DFT results

amorphous In-Ga-Zn oxide (In:Ga:Zn = 1:2:1), O atom (bonded to 1 In, 1 Ga and 2 Zn at 1.90 to 2.16 Å), defect-free, quenched sample 1 by r²SCAN (remark: such values missed their lab check; a learned potential made the glass) -> ¹⁷O quadrupolar coupling constant C_Q -1.76 MHz, asymmetry parameter η of the electric field gradient tensor 0.20
amorphous Ga-Zn mixed oxide with a molar Ga-to-Zn ratio of 5:1, O atom (bonded to 2 Ga and 1 Zn; 2.64 Å from the defect) at interstitial H (charge -1; as H on metal; nearest metals Ga at 1.6 Å, Ga at 2.4 Å, Ga at 2.9 Å, Ga at 3.0 Å and Zn at 3.1 Å) by HSE06 on r2SCAN geometries (remark: such values missed their lab check; a learned potential made the glass; usually not the lowest form at this charge) -> ¹⁷O quadrupolar coupling constant C_Q 5.40 MHz
amorphous InGaZnO_x (In/Ga/Zn molar ratio 3/1/1), O atom (bonded to 3 In; 3.46 Å from the defect) at an O vacancy (charge 0; the missing O was bonded to 2 In and 2 Zn; nearest metals In at 1.8 Å, Zn at 2.0 Å, Zn at 2.1 Å, In at 2.4 Å and Zn at 3.2 Å) by r²SCAN (remark: such values missed their lab check; a learned potential made the glass) -> ¹⁷O quadrupolar coupling constant C_Q 6.05 MHz, asymmetry parameter η of the electric field gradient tensor 0.38
amorphous InGaZnO4, O atom (bonded to 1 In and 2 Ga at 1.84 to 2.24 Å), defect-free, quenched sample 3 by LAK on r2SCAN geometries (remark: such values missed their lab check; a learned potential made the glass) -> ¹⁷O quadrupolar coupling constant C_Q 3.79 MHz
Ga2O3 with an amorphous structure, O atom (bonded to 3 Ga at 1.86 to 1.89 Å) (the highest in coupling of 3 such), defect-free, quenched sample 1 by r²SCAN (remark: such values missed their lab check; a learned potential made the glass) -> ¹⁷O quadrupolar coupling constant C_Q 6.84 MHz, asymmetry parameter η of the electric field gradient tensor 0.21
amorphous In-Zn oxide (In:Zn = 1:3), O atom (bonded to 4 Zn; 2.87 Å from the defect) at an O vacancy holding two H (charge 0; as two H on metals; the missing O was bonded to 1 In and 3 Zn; nearest metals Zn at 1.9 Å, Zn at 2.1 Å, Zn at 2.2 Å, In at 2.3 Å and Zn at 3.0 Å) by HSE06 on r2SCAN geometries (remark: such values missed their lab check; a learned potential made the glass) -> ¹⁷O quadrupolar coupling constant C_Q -2.36 MHz
amorphous Ga-Zn mixed oxide with a molar Ga-to-Zn ratio of 1:5, O atom (bonded to 2 Ga and 1 Zn; 3.05 Å from the defect) at interstitial H (charge -1; as H on metal; nearest metals Zn at 1.6 Å, Zn at 1.8 Å, Zn at 2.6 Å, Ga at 2.9 Å and Zn at 3.2 Å) by HSE06 on r2SCAN geometries (remark: such values missed their lab check; a learned potential made the glass; usually not the lowest form at this charge) -> ¹⁷O quadrupolar coupling constant C_Q 5.54 MHz
amorphous InGaZnO_x (In/Ga/Zn molar ratio 4/1/1), O atom (bonded to 3 In; 3.14 Å from the defect) at an O vacancy holding two H (charge +2; as one H on metal and a hydroxyl; the missing O was bonded to 3 In and 1 Ga; nearest metals In at 2.2 Å, In at 2.2 Å, In at 2.3 Å, Ga at 2.4 Å and In at 3.1 Å) by r²SCAN (remark: such values missed their lab check; a learned potential made the glass) -> ¹⁷O quadrupolar coupling constant C_Q 5.45 MHz, asymmetry parameter η of the electric field gradient tensor 0.39
amorphous InGaZnO_x (In/Ga/Zn molar ratio 3/2/1), O atom (bonded to 1 In, 2 Ga and 1 Zn; 3.74 Å from the defect) at an O vacancy holding two H (charge +2; as one H on metal and a hydroxyl; the missing O was bonded to 2 In and 1 Zn; nearest metals In at 1.9 Å, Zn at 2.3 Å, In at 2.6 Å, Ga at 2.9 Å and Ga at 3.3 Å) by r²SCAN (remark: such values missed their lab check; a learned potential made the glass) -> ¹⁷O quadrupolar coupling constant C_Q 3.52 MHz, asymmetry parameter η of the electric field gradient tensor 0.64
amorphous In-Ga-Zn oxide (In:Ga:Zn = 4:2:3), O atom (bonded to 2 In and 2 Zn at 2.05 to 2.14 Å), defect-free, quenched sample 3 by r²SCAN (remark: such values missed their lab check; a learned potential made the glass) -> ¹⁷O quadrupolar coupling constant C_Q 1.52 MHz, asymmetry parameter η of the electric field gradient tensor 0.78
amorphous In-Ga mixed oxide with a molar In-to-Ga ratio of 1:5, O atom (bonded to 1 In and 2 Ga; to 2 In and 2 Ga without the defect; 2.76 Å from the defect) at interstitial H (charge +1; as a hydroxyl; nearest metals Ga at 2.3 Å, Ga at 2.4 Å, Ga at 2.5 Å, In at 3.1 Å and In at 3.2 Å) by HSE06 on r2SCAN geometries (remark: such values missed their lab check; a learned potential made the glass; the sign means little, as η is near 1) -> ¹⁷O quadrupolar coupling constant C_Q 3.24 MHz
amorphous In-Ga mixed oxide with a molar In-to-Ga ratio of 3:1, O atom (bonded to 3 In and 1 Ga; 3.45 Å from the defect) at interstitial H (charge -1; as H on metal; nearest metals In at 1.8 Å, In at 2.0 Å, Ga at 2.8 Å, In at 3.0 Å and Ga at 3.7 Å) by r²SCAN (remark: such values missed their lab check; a learned potential made the glass; usually not the lowest form at this charge) -> ¹⁷O quadrupolar coupling constant C_Q -3.10 MHz, asymmetry parameter η of the electric field gradient tensor 0.78
amorphous InGaZnO_x (In/Ga/Zn molar ratio 1/1/2), O atom (bonded to 1 In, 1 Ga and 2 Zn; 3.36 Å from the defect) at interstitial H (charge -1; as H on metal; nearest metals Zn at 1.7 Å, Ga at 1.7 Å, Zn at 2.9 Å, Zn at 3.0 Å and In at 3.3 Å) by LAK on r2SCAN geometries (remark: such values missed their lab check; a learned potential made the glass; usually not the lowest form at this charge; includes a lasting rearrangement of the glass) -> ¹⁷O quadrupolar coupling constant C_Q 4.13 MHz
amorphous In-Ga-Zn oxide (In:Ga:Zn = 2:1:3), O atom (bonded to 1 In, 1 Ga and 2 Zn; to 3 Zn without the defect; 2.38 Å from the defect) at interstitial H (charge -1; as H on metal; nearest metals Zn at 1.6 Å, Zn at 1.9 Å, Zn at 2.8 Å, Zn at 3.0 Å and In at 3.1 Å) by LAK on r2SCAN geometries (remark: such values missed their lab check; a learned potential made the glass; the structure isn't a minimum in HSE06; usually not the lowest form at this charge) -> ¹⁷O quadrupolar coupling constant C_Q -2.80 MHz
amorphous InGaZnO_x (In/Ga/Zn molar ratio 10/1/1), O atom (bonded to 3 In at 2.07 to 2.18 Å), defect-free, quenched sample 1 by r²SCAN (remark: such values missed their lab check; a learned potential made the glass) -> ¹⁷O quadrupolar coupling constant C_Q 5.54 MHz, asymmetry parameter η of the electric field gradient tensor 0.44
amorphous In-Zn oxide (In:Zn = 1:1), O atom (bonded to 3 In and 1 Zn; 3.63 Å from the defect) at interstitial H (charge +1; as a hydroxyl; nearest metals In at 2.5 Å, In at 2.6 Å, In at 2.9 Å, In at 3.2 Å and Zn at 3.2 Å) by HSE06 on r2SCAN geometries (remark: such values missed their lab check; a learned potential made the glass; includes a lasting rearrangement of the glass) -> ¹⁷O quadrupolar coupling constant C_Q -2.91 MHz
amorphous InGaZnO_x (In/Ga/Zn molar ratio 3/1/2), O atom (bonded to 3 Ga at 1.87 to 2.01 Å), defect-free, quenched sample 3 by r²SCAN (remark: such values missed their lab check; a learned potential made the glass) -> ¹⁷O quadrupolar coupling constant C_Q 5.06 MHz, asymmetry parameter η of the electric field gradient tensor 0.39
amorphous In2O3, O atom (bonded to 4 In at 2.15 to 2.60 Å), defect-free, quenched sample 1 by r²SCAN (remark: such values missed their lab check; a learned potential made the glass) -> ¹⁷O quadrupolar coupling constant C_Q 3.40 MHz, asymmetry parameter η of the electric field gradient tensor 0.75
amorphous InGaZnO_x (In/Ga/Zn molar ratio 1/3/6), O atom (of a hydroxyl; neighbours Zn at 2.02 Å (which has 4 O), In at 2.20 Å (6 O), In at 2.26 Å (6 O); H at 1.002 Å; 1.0 Å from the defect) at interstitial H (charge -1; as a hydroxyl; nearest metals Zn at 2.4 Å, Zn at 2.7 Å, In at 2.7 Å, In at 2.7 Å and In at 2.8 Å) by HSE06 on r2SCAN geometries (remark: such values missed their lab check; a learned potential made the glass; metals trap two of the electrons, and in HSE06 such forms are almost never as stable as charge +1; includes a lasting rearrangement of the glass; the sign means little, as η is near 1) -> ¹⁷O quadrupolar coupling constant C_Q -4.14 MHz, asymmetry parameter η of the electric field gradient tensor 0.92
amorphous InGaZnO_x (In/Ga/Zn molar ratio 5/1/6), O atom (bonded to 3 In and 1 Zn; 1.64 Å from the defect) at interstitial H (charge -1; as a hydroxyl; nearest metals In at 2.5 Å, In at 2.6 Å, Zn at 2.6 Å, Zn at 2.7 Å and In at 2.9 Å) by LAK on r2SCAN geometries (remark: such values missed their lab check; a learned potential made the glass; it may ionize in a larger cell; metals trap two of the electrons, and in HSE06 such forms are almost never as stable as charge +1; includes a lasting rearrangement of the glass) -> ¹⁷O quadrupolar coupling constant C_Q -1.43 MHz
amorphous In-Ga oxide (In:Ga = 1:2), O atom (bonded to 2 In and 1 Ga; 3.51 Å from the defect) at an O vacancy (charge +2; the missing O was bonded to 1 In and 2 Ga; nearest metals Ga at 1.8 Å, Ga at 2.2 Å, In at 2.7 Å, Ga at 3.5 Å and Ga at 3.5 Å) by LAK on r2SCAN geometries (remark: such values missed their lab check; a learned potential made the glass; includes a lasting rearrangement of the glass) -> ¹⁷O quadrupolar coupling constant C_Q 4.51 MHz
amorphous InGaZnO_x (In/Ga/Zn molar ratio 2/1/2), O atom (of a hydroxyl; neighbours Zn at 2.11 Å (which has 4 O), In at 2.28 Å (5 O), In at 2.46 Å (5 O); H at 0.985 Å; 0.99 Å from the defect) at an O vacancy holding two H (charge +2; as one H on metal and a hydroxyl; the missing O was bonded to 1 In, 1 Ga and 2 Zn; nearest metals Zn at 1.8 Å, Zn at 2.0 Å, Ga at 2.2 Å, In at 2.9 Å and Zn at 3.3 Å) by HSE06 on r2SCAN geometries (remark: such values missed their lab check; a learned potential made the glass) -> ¹⁷O quadrupolar coupling constant C_Q -4.75 MHz, asymmetry parameter η of the electric field gradient tensor 0.52
amorphous InGaZnO_x (In/Ga/Zn molar ratio 1/3/2), O atom (bonded to 2 Ga and 1 Zn; 3.04 Å from the defect) at interstitial H (charge -1; as a hydroxyl; nearest metals Ga at 2.4 Å, Zn at 2.6 Å, In at 2.9 Å, Zn at 3.0 Å and Zn at 3.0 Å) by HSE06 on r2SCAN geometries (remark: such values missed their lab check; a learned potential made the glass; metals trap two of the electrons, and in HSE06 such forms are almost never as stable as charge +1; includes a lasting rearrangement of the glass) -> ¹⁷O quadrupolar coupling constant C_Q 4.37 MHz
amorphous In-Ga mixed oxide with a molar In-to-Ga ratio of 1:1, O atom (bonded to 3 Ga; 3.34 Å from the defect) at an O vacancy holding two H (charge +2; as one H on metal and a hydroxyl; the missing O was bonded to 1 In and 2 Ga; nearest metals In at 2.0 Å, Ga at 2.2 Å, Ga at 2.2 Å, Ga at 3.2 Å and In at 3.3 Å) by LAK on r2SCAN geometries (remark: such values missed their lab check; a learned potential made the glass; the structure isn't a minimum in HSE06) -> ¹⁷O quadrupolar coupling constant C_Q 5.58 MHz